Computed values

crystal  symmetry  method  calculated bandgap energy [eV]  experimental value
Nb4PS4  I4/mcm, tetragonal  DFT-r2SCAN  0.00  -
Zn2TiO4  R-3, rhombohedral  DFT-HSE06  5.07  Zn2TiO4 (cubic inverse spinel, Fd-3m): optical gap 3.56 eV (direct Tauc plot, phase assigned within multiphase powder, diffuse reflectance Tauc plot)